DFT results

## Ba₆RhP₂Cl₃ (space group C2/m)
r2SCAN+rVV10 shifted to the HSE06 gap results
calculated onset above band gap: 0.03 eV
onset of direct absorption at 10 per μm: 2.23 eV
direct absorption at 589 nm: 4.7 per μm
efficiency of an ideal solar cell 0.5 μm thick by direct absorption: 21.4 %

## Sc₂PtAl (space group Pmm2)
r²SCAN results
permittivity at 633 nm (ε1): 1.9
permittivity at 633 nm (ε2): 17

## Y₂PdPtAl₄ (space group Amm2)
r²SCAN results
formation energy: -0.96 eV/atom

## HfRh2P2 (space group P-3m1)
r²SCAN results
permittivity at 633 nm (ε1): 0.82
permittivity at 633 nm (ε2): 13

## KGe2Cl6 (space group C2/m)
r2SCAN+rVV10 results
field gradient Vzz (K): 1.08 ×10²¹ V/m²
field gradient's asymmetry (K): 0.36
quadrupole coupling size (K): 1.57 MHz
highest NQR line (K): 0.803 MHz
field gradient Vzz (Ge): -6.10 ×10²¹ V/m²
field gradient's asymmetry (Ge): 0.46

## Fr2PbO3 (space group Cmcm)
r²SCAN results
field gradient Vzz (Fr): -13.4 ×10²¹ V/m²
field gradient's asymmetry (Fr): 0.19
field gradient Vzz (Pb): -15.5 ×10²¹ V/m²
field gradient's asymmetry (Pb): 0.80

## TiRhSn (space group Cm)
r²SCAN results
formation energy: -0.69 eV/atom

## CeZnB₅O₁₀ (space group P2₁/c)
HSE results
calculated band gap: 4.70 eV

## Pd₂Sn₄Sb (space group R3̄m)
r²SCAN results
electrons per atom (filled shells, Pd 4d): 9.3
band centre from the Fermi level (filled shells, Pd 4d): -3.71 eV
electrons per atom (filled shells, Sn 5s): 1.5
band centre from the Fermi level (filled shells, Sn 5s): -7.20 eV
electrons per atom (filled shells, Sn 5p): 2.4
band centre from the Fermi level (filled shells, Sn 5p): -3.52 eV

## K₃Ba₂RuO₆ (space group C2/m)
HSE results
calculated least direct gap: 2.97 eV

## Li₃Mn₂FeO₆ (space group C2/m)
r2SCAN+U results
nearest neighbours (Mn–O): 1.89 Å
nearest neighbours (Fe–O): 1.96 Å
nearest neighbours (Li–O): 2.03 Å

## Rb4SnGeTe6 (space group P1)
r2SCAN+rVV10 results
calculated band gap: 1.20 eV

## Sr2N2Cl (space group C2/c)
r²SCAN results
calculated band gap: 0.16 eV

## MnZrO₃ (space group R3̄)
r2SCAN+U results
nearest neighbours (Zr–O): 2.04 Å
nearest neighbours (Mn–O): 2.15 Å

## LaY₃B₂₄ (space group Cmmm)
r²SCAN results
states at the Fermi level per eV per atom of its element (La 5d): 0.21
states at the Fermi level per eV per atom of its element (La 4f): 0.16
states at the Fermi level per eV per atom of its element (Y 4d): 0.37
states at the Fermi level per eV per atom of its element (B 2p): 0.055

## Pu2O2Te (space group I4/mmm)
HSE results
calculated least direct gap: 1.85 eV